We ran ωB97X-D3(BJ) on the product complex (PC) for the ligand exchange MoCl4(g) + GeH4(g) → MoHCl3(g) + GeH3Cl(g) (2S+1 = 3) and found that its germanium–chlorine distance for the bond that the reaction forms is 2.20 Å and its Ge-Cl Mayer bond order (bond formed by the reaction) is 0.83.
We ran optB86b-vdW on r²SCAN geometries on germanium incorporated on the niobium sublattice in niobium diboride (P6/mmm) (remark: not checked against measurements) and found that its dissolution energy of Ge with elemental bulk Ge and Nb as reference states is 4.97 eV.
We ran r²SCAN+rVV10 on the etch step (*Ge)2(*GeH)Ge(OH) + HF(g) + H2O(g) → (*Ge)(*GeH)GeF(OH) + *GeH + H2O(g) (HF breaking the Ge-Ge back bond, with H2O as the proton's relay) on Ge(100)-(2×1), with one OH and one H on each dimer, and every OH on the same side of the row (at the Ge that starts bonded to O at 1.80, Ge at 2.44, Ge at 2.45 and Ge at 2.52 Å, whose 2.44 Å bond breaks, 1.28 nm² cell) and found that its product Ge-F bond length (new bond) is 1.78 Å and its product Ge-H bond length (new bond) is 1.53 Å.
We ran optB88-vdW//rev-vdW-DF2 on N2H4* → 2 NH2* on Rh(100) (remark: the same calculation in rev-vdW-DF2 missed its lab check) and found that its E_a from the adsorbed reactant is 0.37 eV and its transition-state energy referenced to the vapour-phase reactant is -1.29 eV.
When the loss of one Cl atom from adsorbed MoCl4 to the Mo(321) surface, leaving MoCl3* and Cl*, at an oxygen precoverage of 10.8 atoms per nm² (A = 1.11 nm²) is calculated with rev-vdW-DF2 (remark: the layer rearranges into a higher form than its reference, and a lower one may exist), the TS Mo···Cl distance (bond cleavage) is 3.03 Å, the imaginary frequency of the transition state (magnitude, rigid slab) is 135 cm-1, the q_ads(TS), net Bader charge is -1.06 e and the ZPE difference between transition state and initial state is -0.02 eV.
When oxygen incorporated on the phosphorus sublattice neighboring oxygen incorporated on the phosphorus sublattice in indium monophosphide (charge +1, spin 1/2, about Cs symmetry, nucleus: P with 4 In at 2.56 to 2.57 Å, 6.65 Å from the atom with the most spin, mean of 2 alike) is calculated with r²SCAN on HSE06 geometries (remark: this charge is never the stable one; the isotropic part lacks core polarization), the A_iso(³¹P) is 15.3 MHz and the ³¹P anisotropic hyperfine coupling constant b (A∥ = a + 2b) is 4.03 MHz.
When the gas-phase ligand exchange Co(Me-amd)2 + BH3 → CoH(Me-amd) + BH2N(C(CH3)(NCH3))(CH3) (Me-amd: N,N'-dimethylacetamidinate) is calculated with PBE0-D3(BJ)//ωB97X-D3(BJ) (remark: not checked against measurements), the Δ_rH(298 K) is -19.6 kJ/mol.
We ran r²SCAN+rVV10 on the reaction H2O → OH* + H* (dissociative adsorption) on bare HfO2(-111) (monoclinic) (simulation cell of area 1.31 nm²) and found that its zero-point energy correction to the activation barrier from the adsorbed state is -0.07 eV, its change in zero-point energy from the separated reactants to the transition state is -0.01 eV, its ZPE(adsorbed pre-reaction complex) − ZPE(separated reactants) is 0.07 eV and its ΔZPE of reaction from the separated reactants to the product is 0.07 eV.